First-principles data

1. phosphorus at the coincidence-lattice interface between the (001) faces of Mo and TiN, Mo-site substitutional solute 1.7 Å off the interface plane, 1 solute per 0.79 nm², 8:9 surface-cell ratio, 45° in-plane rotation, TiN under -0.7% and -0.7% strain: r2SCAN (remark: not checked against measurements; an idealized interface, with no sites tried inside the TiN) energy of the segregated solute minus that of the solute on a substitutional site in bulk Mo -2.21 eV
2. Pd2Si (P-62m), Cl trapped at a vacancy of Si, lowest-energy Si site, Cl coordinated to 9 Pd: r2SCAN smallest ħω of the three localized Cl modes in a rigid host lattice 16 meV, intermediate ħω of the three localized Cl modes in a rigid host lattice 28 meV, highest vibrational mode energy ħω of Cl (host atoms fixed) 28 meV
3. α-Al2O3 (R-3c), N on O's site, net spin 1 μB at charge 0 and 0 μB at charge -1: DD-r²SCAN (remark: from an extrapolated curve; such barriers missed their lab check, and real ones can be far lower) ΔEb for hole capture, q = -1 (classical, from potential energy curves along the configuration coordinate) 1.13 eV
4. aqueous-phase ligand exchange [Y(H2PO4)(H2O)7]²⁺ + H2PO4⁻ → [Y(H2PO4)2(H2O)6]⁺ + H2O, ligand, in any protonation state: phosphate: r²SCAN-D4/SMD//B3LYP-D4 with 12 explicit outer waters (remark: the same calculation in ωB97M-V/SMD missed its lab check; the method's mean absolute error on like measurements is 2.9 log units) base-10 logarithm of the binding constant K at 25 °C 2.1